Calculated properties

formula, symmetry, case, functional, remark, result
4H-SiC, -, "titanium at an interstitial site, ground-state structure at each charge state q", r2SCAN, not checked against measurements, "defect relaxation volume in charge state +2 at E_F = E_VBM 12.9 Å^3; charge-state +2 relaxation volume, Fermi level pinned to the conduction band edge 13.6 Å^3; strain derivative of the defect formation energy, dE_f/dε, for biaxial tension in the (001) plane, q = +2, E_F at the VBM -444 meV/%; strain derivative of the defect formation energy under uniaxial tension along [100], charge state +2, Fermi level at the VBM -178 meV/%"
perovskite BaZrO3 with 6 Ca for Ba in 8 formula units, -, "one quasi-random cell, stress-free, space group P42mc, pseudocubic axes a ≤ b ≤ c", r²SCAN+rVV10, not checked against measurements; the perovskite cell's tilts and polarity may come from its cation order; includes local shifts around the defects, polar displacement parallel to a averaged over zirconium sites 0.077 Å; b component of the average Zr polar displacement 0.000 Å; mean Zr polar displacement along the c axis 0.000 Å
α-cristobalite SiO2(101) with 4.9 single silanols per nm², -, "band of the Si-O stretch of OH bonded to Si (mixed with the bend of OH bonded to Si; motion of the slab's own bonds; 4 modes per cell) at the reacting site before the step O-H* + Hf(MeCp)2Me(OMe) → O-Hf(MeCp)2(OMe)* + CH4, 1.6 nm² cell", r²SCAN+rVV10, such values missed their lab check in r2SCAN+rVV10, harmonic wavenumber of the lowest mode in the band 891 cm^-1; ω_harm (highest mode of the band) 952 cm^-1
the gas-phase ligand exchange NbI5 + AlH3 → NbHI4 + AlH2I, -, -, ωB97X-D3(BJ), -, r(Nb–I) of the reacting bond in the first reactant 2.60 Å; Mayer bond order (MBO) of the reactive Nb–I bond in the first reactant 1.27; Hirshfeld atomic charge on niobium in reactant 1 0.46 e; r(Al-H) for the reacting bond of reactant 2 1.59 Å; Mayer bond order of the reacting Al-H bond in the second reactant 0.95; Hirshfeld atomic charge q(Al) in the second reactant 0.49 e
B4 ZnO, -, "oxygen–zinc divacancy, charge +2, spin 1, about Cs symmetry, nucleus: O with 3 Zn at 2.00 to 2.01 Å, with the most spin, mean of 2 alike", HSE06, -, smallest-magnitude principal value of the ¹⁷O hyperfine tensor 35.3 MHz; principal component of A(¹⁷O) with the second-largest magnitude 35.6 MHz; ¹⁷O HFC principal value A_ii (greatest in magnitude) -151 MHz; core spin-polarisation contribution to A_iso(¹⁷O) 53.6 MHz
the gas-phase dissociation Te(SMe)2 → Te(SMe) + SMe, -, -, CCSD(T)//ωB97X-D3(BJ), not checked against measurements, energy required to break the bond at T = 0 K 2.11 eV
hydrogen interstitial defect in amorphous In-Ga-Zn oxide of metal composition In:Ga:Zn = 3:1:1, -, "sample #7 (168 atoms), Fermi level at the CBM, relative to ½H2", r2SCAN, a learned potential made the glass; not checked against measurements, "formation energy at the most stable site in charge state +1 -1.60 eV; lowest formation energy over sites at charge -1, considering only hydride configurations at -1 1.05 eV"
"Ru(0001), with a quarter layer of O in hcp hollows (2×2)", -, "surface Ru atom (bonded to H, O and 9 Ru; 1.2 Å below the adsorbate-free surface's top heavy atom; one of 2 alike) beside reacted SiH2I2 (split into HISi (on O and Ru), H (on Ru) and I (on Ru)), coverage 0.99 per nm²", r²SCAN on r²SCAN+rVV10 geometries, other products may be lower, "Bader atomic charge q(Ru) in the electronic ground state 0.29 e; final-state Bader charge of Ru, including the core-hole charge -0.03 e"
trigonal Al3Pt2, P-3m1, -, RPBE, not checked against measurements, "squared Drude plasma frequency (ħω_p)² along a 33.9 eV²; cc component of the squared intraband plasma frequency, (ħω_p,cc)² 17.8 eV²"
one N atom replacing O in a Mo(110)/m-HfO2(010)/Mo(110) heterostructure enriched in O by 5.6 atoms/nm², -, "site in the monoclinic-phase HfO2 film with 3 Hf bonds, 9.9 Å from the electrode's outermost plane at interface 1, 9.4×10¹³ cm⁻²", HSE06, one site in one model; not checked against measurements, "defect formation energy at the electrode Fermi level, referenced to N2 and O2 molecules 3.73 eV"
low-density a-InGaZnO4 model with ρ = 4.75 g·cm⁻³, -, "O atom (bonded to 1 In and 2 Zn; 1.72 Å from the defect) at interstitial H (charge -1; as a hydroxyl; nearest metals Zn at 2.6 Å, In at 2.8 Å, In at 2.8 Å, Zn at 2.9 Å and Zn at 3.1 Å)", HSE06 on r²SCAN geometries, "such values missed their lab check; a learned potential made the glass; it may ionize in a larger cell; metals trap two of the electrons, and in HSE06 such forms are almost never as stable as charge +1", electric quadrupole coupling constant C_Q of the O-17 nucleus 3.17 MHz
Al(C2H5)3 surface species on an Al3Ta(110) slab with aluminum termination, -, -, detailed balance with unit sticking on optB88-vdW//rev-vdW-DF2, "the same calculation in rev-vdW-DF2 missed its lab check on binding energies; some starts fell apart, so it may be short-lived", log10(k_des/s⁻¹) at 200 °C 4.9; log10(k_des/s⁻¹) at 300 °C 7.3; log10(k_des/s⁻¹) at 400 °C 9.0
isolated neutral Ar–Cs atom pair, -, "lowest electronic state found, positive when Cs carries the partial positive charge", scalar-relativistic r²SCAN, -, μ at 2 Å separation -0.02 D; μ at 2.2 Å separation -0.14 D; μ at 2.4 Å separation -0.53 D; μ at 2.6 Å separation -0.95 D; μ at 2.8 Å separation -1.27 D; μ at 3 Å separation -1.46 D
the gas-phase reaction WEt6 + H2O → WEt5(OH) + C2H6, -, -, transition-state theory on PBE0-D3(BJ), not checked against measurements; the barrier from the reactants' complex may be much higher, log10 of the rate per molecule in s⁻¹ at a co-reactant partial pressure of 100 Pa and 200 °C -3.8; log10 of the rate per molecule in s⁻¹ at a co-reactant partial pressure of 100 Pa and 300 °C -2.8; log10 of the rate per molecule in s⁻¹ at a co-reactant partial pressure of 100 Pa and 400 °C -2.0
gaseous Ta(OMe)4, -, name: tetramethoxotantalum, ωB97M-V without VV10//ωB97X-D3(BJ), not checked against measurements, static isotropic electronic polarizability α_iso 17.8 Å^3
H interstitial at the SiO2/Si0.75Ge0.25(110) interface (Si0.75Ge0.25 strained to Si), -, "0.6 Å into the Si0.75Ge0.25 from interface 2, bonded to 1 O at charge +1, bonded to 1 Si at charge -1", HSE06, one site in one model; shallow levels aren't counted; its depth differs with its charge, stable charge state at the VBM of Si0.75Ge0.25 1 e; most stable defect charge when the Fermi energy is at the bottom of the Si0.75Ge0.25 conduction band -1 e